Calculations on Mn2VO5 in C2/c with HSE06 hybrid DFT yield a computed energy gap of 1.56 eV.
With r2SCAN meta-GGA, we obtain for YZr4N5 in I4/m a ρ(300 K) for 8 nm × 8 nm wire (r2SCAN, SOC-corrected where applicable) of 24.7 μΩ cm, a Drude relaxation time at 300 K (r2SCAN, with any spin-orbit correction) of 5.3 fs, a phonon contribution to the resistivity at 77 K from Ziman's formula with the r2SCAN functional and any spin-orbit coupling (SOC) correction of 1.65 μΩ cm, a plasma frequency (r2SCAN, with any SOC correction) of 7.08 eV, a phonon-limited TCR at 300 K (r2SCAN, including any SOC correction) of 0.430 % per K and a resistivity anisotropy ρ_max/ρ_min (r2SCAN, with any spin-orbit correction) of 1.08.
Calculations on Y3AlN in Pm-3m with r2SCAN, from the Fermi surface yield an average unscreened plasma frequency of 3.21 eV.
Calculations on a (001) slab of PrCaSi3 in Cmcm, #63 with r2SCAN meta-GGA yield an E_surf of 0.75 J/m^2.